r²SCAN predicts that Cu2InGaSe4 [I-4, no. 82] (absolute temperature 300 K) has a κ_lat (a axis) of 6.3 W/m·K, a κ_L along b of 6.3 W/m·K and a phonon thermal conductivity parallel to c of 6.5 W/m·K.
r²SCAN predicts that MgGe2O5 [P-1] (at 300 K) has a lattice thermal conductivity of 8.5 W/m·K, a phonon thermal conductivity of the isotopically pure crystal of 8.6 W/m·K, a κ_L at 100 nm grain size of 5.8 W/m·K, a lattice thermal diffusivity of 2.9 mm²/s, a C_V of 2.88 MJ/(m³ K) and a heat-capacity-weighted anharmonic linewidth (% of frequency) of 1.6.
r²SCAN+U predicts that MnFeSbO6 [P4_2nm, no. 102] (absolute temperature 600 K) has a κ_lat (a axis) of 10 W/m·K, a κ_L along b of 10 W/m·K and a phonon thermal conductivity parallel to c of 12 W/m·K.
r²SCAN+rVV10 gives scandium(III) telluride [R-3, no. 148] (absolute temperature 600 K) a κ_lat (a axis) of 1.9 W/m·K, a κ_L along b of 1.9 W/m·K and a phonon thermal conductivity parallel to c of 1.5 W/m·K.
r²SCAN predicts that Mg3Nb6O11 [P-3m1, no. 164] (absolute temperature 600 K) has a lattice thermal conductivity of 7.9 W/m·K, a phonon thermal conductivity of the isotopically pure crystal of 8.0 W/m·K, a κ_L at 100 nm grain size of 5.1 W/m·K, a lattice thermal diffusivity of 2.4 mm²/s, a C_V of 3.25 MJ/(m³ K) and a heat-capacity-weighted anharmonic linewidth (% of frequency) of 1.8.
r²SCAN gives La2MgPtO6 [P2_1/c, no. 14] (absolute temperature 600 K) a lattice thermal conductivity of 2.6 W/m·K, a phonon thermal conductivity of the isotopically pure crystal of 2.6 W/m·K, a κ_L at 100 nm grain size of 2.1 W/m·K, a lattice thermal diffusivity of 0.84 mm²/s, a C_V of 3.11 MJ/(m³ K) and a heat-capacity-weighted anharmonic linewidth (% of frequency) of 4.9.
r²SCAN gives chalcopyrite NaPN2 [I-42d, no. 122] (absolute temperature 600 K) a κ_lat (a axis) of 8.8 W/m·K, a κ_L along b of 8.8 W/m·K and a phonon thermal conductivity parallel to c of 8.0 W/m·K.
r²SCAN predicts that Ni2SeS [Cmm2, no. 35] (absolute temperature 300 K) (remark: metallic, and in good metals electrons carry most of the heat; the lattice part leaves out scattering by electrons, so may be too high) has a κ_lat (a axis) of 2.5 W/m·K, a κ_L along b of 2.7 W/m·K and a phonon thermal conductivity parallel to c of 2.5 W/m·K.
r²SCAN gives NdZnSbO [P4/nmm, no. 129] (absolute temperature 300 K) a κ_lat (a axis) of 4.2 W/m·K, a κ_L along b of 4.2 W/m·K and a phonon thermal conductivity parallel to c of 2.0 W/m·K.
r²SCAN+rVV10 predicts that Sr6N2Te3 [R-3c, no. 167] (absolute temperature 600 K) has a lattice thermal conductivity of 0.91 W/m·K, a phonon thermal conductivity of the isotopically pure crystal of 0.91 W/m·K, a κ_L at 100 nm grain size of 0.80 W/m·K, a lattice thermal diffusivity of 0.64 mm²/s, a C_V of 1.41 MJ/(m³ K) and a heat-capacity-weighted anharmonic linewidth (% of frequency) of 6.0.
r²SCAN+U predicts that CoCr(BO3)2 [R-3] (at 600 K) has a lattice thermal conductivity of 20 W/m·K, a phonon thermal conductivity of the isotopically pure crystal of 20 W/m·K, a κ_L at 100 nm grain size of 14 W/m·K, a lattice thermal diffusivity of 4.8 mm²/s, a C_V of 4.15 MJ/(m³ K) and a heat-capacity-weighted anharmonic linewidth (% of frequency) of 1.6.
r²SCAN+U predicts that Mg2MnF6 [P-31m, no. 162] (absolute temperature 600 K) has a κ_lat (a axis) of 4.3 W/m·K, a κ_L along b of 4.3 W/m·K and a phonon thermal conductivity parallel to c of 3.3 W/m·K.
r²SCAN gives europium hydride bromide [P4/nmm, no. 129] (absolute temperature 300 K) a κ_lat (a axis) of 3.6 W/m·K, a κ_L along b of 3.6 W/m·K and a phonon thermal conductivity parallel to c of 1.7 W/m·K.
r²SCAN+U predicts that Co2(SeO3)F2 [Pnma, no. 62] (absolute temperature 600 K) has a κ_lat (a axis) of 2.5 W/m·K, a κ_L along b of 3.6 W/m·K and a phonon thermal conductivity parallel to c of 2.1 W/m·K.
r²SCAN gives K2Zr(IO3)6 [R-3, no. 148] (absolute temperature 600 K) a lattice thermal conductivity of 0.92 W/m·K, a phonon thermal conductivity of the isotopically pure crystal of 0.92 W/m·K, a κ_L at 100 nm grain size of 0.88 W/m·K, a lattice thermal diffusivity of 0.39 mm²/s, a C_V of 2.38 MJ/(m³ K) and a heat-capacity-weighted anharmonic linewidth (% of frequency) of 7.3.
r²SCAN+rVV10 predicts that Ca2In2S5 [P-3m1, no. 164] (absolute temperature 300 K) has a κ_lat (a axis) of 11 W/m·K, a κ_L along b of 11 W/m·K and a phonon thermal conductivity parallel to c of 1.9 W/m·K.
r²SCAN+U gives Sr2BiNiO6 [I4/m] (at 300 K) a κ_lat (a axis) of 2.1 W/m·K, a κ_L along b of 2.1 W/m·K and a phonon thermal conductivity parallel to c of 2.4 W/m·K.
r²SCAN gives Lu2GeO5 [Pnma] (at 300 K) a lattice thermal conductivity of 9.0 W/m·K, a phonon thermal conductivity of the isotopically pure crystal of 9.0 W/m·K, a κ_L at 100 nm grain size of 4.6 W/m·K, a lattice thermal diffusivity of 3.5 mm²/s, a C_V of 2.55 MJ/(m³ K) and a heat-capacity-weighted anharmonic linewidth (% of frequency) of 2.1.
r²SCAN predicts that morinite (NaCa2Al2(PO4)2(OH)F4·2H2O) (absolute temperature 300 K) has a κ_lat (a axis) of 3.1 W/m·K, a κ_L along b of 2.5 W/m·K and a phonon thermal conductivity parallel to c of 2.3 W/m·K.
r²SCAN gives FeSeS [Pmn2_1, no. 31] (absolute temperature 300 K) a lattice thermal conductivity of 26 W/m·K, a phonon thermal conductivity of the isotopically pure crystal of 29 W/m·K, a κ_L at 100 nm grain size of 15 W/m·K, a lattice thermal diffusivity of 11 mm²/s, a C_V of 2.40 MJ/(m³ K) and a heat-capacity-weighted anharmonic linewidth (% of frequency) of 0.25.
r²SCAN+rVV10 predicts that Mn2GeSe4 [I-42m, no. 121] (absolute temperature 600 K) has a κ_lat (a axis) of 1.3 W/m·K, a κ_L along b of 1.3 W/m·K and a phonon thermal conductivity parallel to c of 2.3 W/m·K.
r²SCAN predicts that MgInGaF6 [P312, no. 149] (absolute temperature 300 K) has a lattice thermal conductivity of 1.0 W/m·K, a phonon thermal conductivity of the isotopically pure crystal of 1.0 W/m·K, a κ_L at 100 nm grain size of 1.0 W/m·K, a lattice thermal diffusivity of 0.47 mm²/s, a C_V of 2.23 MJ/(m³ K) and a heat-capacity-weighted anharmonic linewidth (% of frequency) of 6.1.
r²SCAN gives tantalum dioxide [I4_1/a, no. 88] (absolute temperature 300 K) a lattice thermal conductivity of 5.9 W/m·K, a phonon thermal conductivity of the isotopically pure crystal of 5.9 W/m·K, a κ_L at 100 nm grain size of 4.5 W/m·K, a lattice thermal diffusivity of 2.2 mm²/s, a C_V of 2.73 MJ/(m³ K) and a heat-capacity-weighted anharmonic linewidth (% of frequency) of 2.4.
r²SCAN predicts that Zr2FePdSb2 [I-42d, no. 122] (absolute temperature 600 K) has a lattice thermal conductivity of 5.0 W/m·K, a phonon thermal conductivity of the isotopically pure crystal of 5.0 W/m·K, a κ_L at 100 nm grain size of 3.7 W/m·K, a lattice thermal diffusivity of 2.5 mm²/s, a C_V of 2.03 MJ/(m³ K) and a heat-capacity-weighted anharmonic linewidth (% of frequency) of 1.2.
r²SCAN+rVV10 predicts that LaAlTe3 [C2/m, no. 12] (absolute temperature 600 K) has a κ_lat (a axis) of 0.78 W/m·K, a κ_L along b of 0.85 W/m·K and a phonon thermal conductivity parallel to c of 0.88 W/m·K.
r²SCAN predicts that SrGa2Si2O8 [P2_1/c, no. 14] (absolute temperature 600 K) has a κ_lat (a axis) of 1.7 W/m·K, a κ_L along b of 1.6 W/m·K and a phonon thermal conductivity parallel to c of 1.9 W/m·K.
r²SCAN gives beta-gallium(III) nitride (absolute temperature 300 K) a lattice thermal conductivity of 220 W/m·K, a phonon thermal conductivity of the isotopically pure crystal of 320 W/m·K, a κ_L at 100 nm grain size of 67 W/m·K, a lattice thermal diffusivity of 88 mm²/s, a C_V of 2.56 MJ/(m³ K) and a heat-capacity-weighted anharmonic linewidth (% of frequency) of 0.16. In experiments on GaN (wurtzite, P63mc), the thermal conductivity is 2 W/(cm K).
r²SCAN+U gives KNiAsO4 [R-3, no. 148] (absolute temperature 300 K) a κ_lat (a axis) of 6.0 W/m·K, a κ_L along b of 6.0 W/m·K and a phonon thermal conductivity parallel to c of 2.7 W/m·K.
r²SCAN gives KGa(SeO3)2 [Pnma, no. 62] (absolute temperature 600 K) a lattice thermal conductivity of 1.3 W/m·K, a phonon thermal conductivity of the isotopically pure crystal of 1.3 W/m·K, a κ_L at 100 nm grain size of 1.2 W/m·K, a lattice thermal diffusivity of 0.48 mm²/s, a C_V of 2.60 MJ/(m³ K) and a heat-capacity-weighted anharmonic linewidth (% of frequency) of 8.0.
r²SCAN+rVV10 gives 6H-CdI2 [P3m1] (at 300 K) a κ_lat (a axis) of 1.3 W/m·K, a κ_L along b of 1.3 W/m·K and a phonon thermal conductivity parallel to c of 0.43 W/m·K.
r²SCAN+rVV10 gives Ba5In4Te4S7 [Imm2, no. 44] (absolute temperature 600 K) a lattice thermal conductivity of 0.70 W/m·K, a phonon thermal conductivity of the isotopically pure crystal of 0.70 W/m·K, a κ_L at 100 nm grain size of 0.62 W/m·K, a lattice thermal diffusivity of 0.54 mm²/s, a C_V of 1.29 MJ/(m³ K) and a heat-capacity-weighted anharmonic linewidth (% of frequency) of 4.7.
r²SCAN+rVV10 predicts that Sr4SbAsO [I4mm, no. 107] (absolute temperature 600 K) has a lattice thermal conductivity of 1.0 W/m·K, a phonon thermal conductivity of the isotopically pure crystal of 1.0 W/m·K, a κ_L at 100 nm grain size of 0.87 W/m·K, a lattice thermal diffusivity of 0.74 mm²/s, a C_V of 1.41 MJ/(m³ K) and a heat-capacity-weighted anharmonic linewidth (% of frequency) of 7.2.